r²SCAN predicts that vacancy-assisted platinum migration in RhAl (rhodium aluminide) (Pm-3m) (substituting for Al, as a complex with a vacant Al site) (remark: not checked against measurements; an upper bound; activation energies built on it missed their lab check) has a 3D migration barrier of 2.54 eV and an E_saddle,max (solute hops) − E_min (solute–vacancy pair) of 1.58 eV.
HSE06 on r2SCAN geometries predicts that vacancy-assisted molybdenum migration in HfC (hafnium(IV) carbide) (Fm-3m) (substituting for Hf, as a complex with a vacant Hf site) (remark: not checked against measurements; a lower path may be missing; a hybrid on so coarse a k-mesh is unreliable in a metal; activation energies built on it missed their lab check) has a 3D migration barrier of 6.15 eV and an E_saddle,max (solute hops) − E_min (solute–vacancy pair) of 6.15 eV.